First-principles data

When C18H15ClF3NO (P1, #1) is calculated with rVV10 (remark: doubtful: the cell isn't fully relaxed), the CBM effective mass is 2.12 m0.